Simulation summary

[rev-vdW-DF2] α-cristobalite SiO2(101) with a single-silanol density of 4.9 nm⁻², band of the bend of CH bonded to two C and Zr (the 2nd highest in wavenumber of 6 such; one mode per cell) at the reacting site after the step O-SiMe3* + ZrCp(NMe2)3 → O-Zr(C5H5)(NMe2)2* + SiMe3(NMe2) (earlier: SiMe3(NMe2) binds at O-H and loses NMe2 as HNMe2), 1.6 nm² cell (remark: such values missed their lab check in r2SCAN+rVV10; the product may have lower forms): ω_harm = 1253 1/cm
[r²SCAN on PBEsol geometries] NiSi (nickel monosilicide) (Pnma, #62), Cl randomly substituted for Si, 12.0 per 100 lattice sites, or 24% of the Si sites (remark: a cell changed shape, which a film might not allow): density of states at the Fermi level = 0.38 states/(eV atom)
[HISS + transition-state theory with r²SCAN prefactors] V_O defect in amorphous Ga-Zn oxide, Ga/Zn = 1/5, 150-atom sample no. 5 (remark: a learned potential made the glass; not checked against measurements): log₁₀(D₀ / cm² s⁻¹) for charge state +2, 100–400 °C = -1.3
[PBE0-D3(BJ)//ωB97X-D3(BJ)] gas-phase reaction of Ir(C2H4)(acac) with SiH2Cl2 to give Ir(SiH2Cl)(C2H4)(acac)Cl, acac: acetylacetonate (remark: the same calculation in ωB97M-V missed its lab check on transition metals' reaction enthalpies): reaction enthalpy ΔHr (298 K) = -195.9 kJ mol⁻¹
[r²SCAN] a-In–Ga–Zn–O with cation ratio In:Ga:Zn = 3:2:1, In atom (bonded to 6 O; 3.78 Å from the defect) at interstitial H (charge -1; as H on metal; nearest metals In at 1.8 Å, In at 2.2 Å, Ga at 3.0 Å, Zn at 3.6 Å and In at 3.7 Å) (remark: not checked against measurements; a learned potential made the glass; usually not the lowest form at this charge; includes a lasting rearrangement of the glass; without the cell's charged background, about 0.2 eV higher per unit of positive charge; with the core hole its sign may differ): initial-state chemical shift of the In 1s binding energy from its mean in the defect-free film = 0.40 eV, initial-state indium 1s core-electron binding energy minus that of the same atom without the defect = 0.01 eV
[r²SCAN] amorphous In-Zn oxide (In:Zn = 2:1), O atom (of a hydroxyl; neighbours In at 2.21 Å (which has 6 O), In at 2.27 Å (5 O); H at 0.970 Å; 0.97 Å from the defect) at interstitial H (charge -1; as a hydroxyl; nearest metals Zn at 2.3 Å, In at 2.5 Å, In at 2.7 Å, In at 2.8 Å and In at 2.9 Å) (remark: such values missed their lab check; a learned potential made the glass; it may ionize in a larger cell; metals trap two of the electrons, and in HSE06 such forms are almost never as stable as charge +1): ¹⁷O quadrupole coupling constant (C_Q) = -6.13 MHz, electric-field-gradient (EFG) asymmetry η = 0.65
[LAK with a full core hole on r²SCAN geometries] amorphous Ga-Zn oxide (Ga:Zn = 1:1), O atom (of a hydroxyl; neighbours Ga at 1.85 Å (which has 4 O), Zn at 1.97 Å (4 O); H at 0.971 Å; 0.97 Å from the defect) at interstitial H (charge +1; as a hydroxyl; nearest metals Ga at 2.4 Å, Zn at 2.6 Å, Ga at 2.7 Å, Zn at 2.9 Å and Ga at 3.1 Å) (remark: such values missed their lab check; a learned potential made the glass): ΔE_onset (O K-edge XAS, relative to the same atom without the defect) = 2.10 eV, O K-edge XAS spectral centroid relative to that of the same atom in the absence of the defect = 0.73 eV
[DD-r²SCAN + one-dimensional multiphonon theory with HSE06 coupling] sapphire (alumina), Pt on the Al site (PtAl), net spin 0 μB at charge +1 and 1 μB at charge 0 (remark: from an extrapolated curve; other routes probably dominate; such values missed their lab check badly, and real capture can be far faster): direct multiphonon electron capture cross-section at room temperature, charge state +1 = 1.1e-24 cm²